## N solute atom at the [001] symmetric tilt Σ5 (310) grain boundary in face-centred cubic Au, site of lowest segregation energy, one solute atom per 0.54 nm²
r2SCAN results
shortest N-Au distance from the solute: 2.08 Å
Bader charge of the N solute: -0.77 e
Voronoi volume of the N solute: 14.0 Å³